Computed values

cubic In₂O₃, Oᵢ-Oᵢ associate, global-minimum configuration found for each charge state / DD-r²SCAN (remark: the pair may not be bound; not checked against measurements) / relaxation volume (charge +2, Fermi level at the valence band top): 17.3 Å³ / relaxation volume (charge +2, Fermi level at the conduction band bottom): 28.6 Å³ / slope of the formation energy with tensile biaxial strain in the (001) plane (charge +2, Fermi level at the valence band top, minimum over orientations): -251 meV/% / slope of the formation energy with tensile biaxial strain in the (001) plane (charge +2, Fermi level at the valence band top, maximum over orientations): -113 meV/% / slope of the formation energy with tensile strain under uniaxial stress along [110] (charge +2, Fermi level at the valence band top, minimum over orientations): -131 meV/% / slope of the formation energy with tensile strain under uniaxial stress along [110] (charge +2, Fermi level at the valence band top, maximum over orientations): -5 meV/%